Calculated properties

When orthorhombic Hf2NbIn (No. 65) is calculated with PBEsol+DMFT, the largest paramagnetic-state d-shell local moment at long times is 0.165 Bohr magnetons, the maximum equal-time d-shell moment is 1.727 Bohr magnetons and the mass enhancement m*/m is 1.060.
When WMo (Cmmm) is calculated with PBEsol+DMFT, the largest paramagnetic-state d-shell local moment at long times is 0.028 Bohr magnetons, the maximum equal-time d-shell moment is 1.730 Bohr magnetons and the mass enhancement m*/m is 1.052.
We ran PBEsol+DMFT on tetragonal ZrWCoSi2 (No. 119) (biaxially strained by -1.5% in the (110) plane) and found that its largest paramagnetic-state d-shell local moment at long times is 0.557 Bohr magnetons, its maximum equal-time d-shell moment is 1.501 Bohr magnetons and its mass enhancement m*/m is 1.470.
When NbOsP (F-43m) is calculated with PBEsol+DMFT, the largest paramagnetic-state d-shell local moment at long times is 0.027 Bohr magnetons and the maximum equal-time d-shell moment is 1.641 Bohr magnetons.
We ran PBEsol+DMFT on Heusler ZrPd2Al and found that its largest paramagnetic-state d-shell local moment at long times is 0.014 Bohr magnetons, its maximum equal-time d-shell moment is 0.776 Bohr magnetons and its mass enhancement m*/m is 1.016.
We ran PBEsol+DMFT on orthorhombic BaMnNiSbAs (No. 20) and found that its largest paramagnetic-state d-shell local moment at long times is 3.130 Bohr magnetons and its maximum equal-time d-shell moment is 3.369 Bohr magnetons.
When orthorhombic MoCo2 (No. 63) (at p = 10 GPa) is calculated with PBEsol+DMFT, the largest paramagnetic-state d-shell local moment at long times is 0.246 Bohr magnetons, the maximum equal-time d-shell moment is 1.752 Bohr magnetons and the mass enhancement m*/m is 1.458.
When tetragonal In2CuO4 (No. 130) is calculated with PBEsol+DMFT (remark: not the ground state), the largest paramagnetic-state d-shell local moment at long times is 0.800 Bohr magnetons and the maximum equal-time d-shell moment is 0.924 Bohr magnetons.
We ran PBEsol+DMFT on tetragonal TaVNi2Al2 (No. 115) and found that its largest paramagnetic-state d-shell local moment at long times is 0.073 Bohr magnetons and its maximum equal-time d-shell moment is 1.959 Bohr magnetons.
We ran PBEsol+DMFT on shandite-type Ni3In2Se2 and found that its largest paramagnetic-state d-shell local moment at long times is 0.074 Bohr magnetons, its maximum equal-time d-shell moment is 0.981 Bohr magnetons and its mass enhancement m*/m is 1.306.
We ran PBEsol+DMFT on trigonal LaMnAsO6 (No. 149) (cell parameters taken from LaMnSbO6) and found that its largest paramagnetic-state d-shell local moment at long times is 3.014 Bohr magnetons and its maximum equal-time d-shell moment is 3.213 Bohr magnetons.
When orthorhombic VZn5 (No. 65) is calculated with PBEsol+DMFT, the largest paramagnetic-state d-shell local moment at long times is 1.040 Bohr magnetons, the maximum equal-time d-shell moment is 2.255 Bohr magnetons and the mass enhancement m*/m is 1.905.